Simulation summary

PBE-D3(BJ) gives zeolitic SiO2 (framework code ATS, P = 3 bar, T = 314 K) a ΔE vs. quartz of 10.2 kJ/mol per T.